How well do first-principles methods describe NdPt2Ge2 (I4/mmm)?

Lattice constant c: calculated: GGA-PBEsol 10.24 Å | experiment: 9.865 Å (CeAl2Ga2 type)
Lattice constant a: calculated: GGA-PBEsol 4.269 Å | experiment: 4.38 Å (CeAl2Ga2 type)